First-principles data

abstraction transition state of Zn(CH3)2(g) + O(g) → Zn(CH2)(CH3)(g) + OH(g), triplet pathway by ωB97X-D3(BJ) → net spin population on the first reactant's atoms 1.43
product complex of the gas-phase ligand metathesis IrF6 + Al(N(CH3)2)3 → Ir(N(CH3)2)F5 + Al(N(CH3)2)2F, S = 3/2 by ωB97X-D3(BJ) (remark: spin-contaminated) → net spin population on the first reactant's atoms 0.41
the product complex of the gas-phase ligand exchange WCl5 + Al(C2H5)3 → W(C2H5)Cl4 + Al(C2H5)2Cl, doublet by ωB97X-D3(BJ) → net spin population on the first reactant's atoms 1.01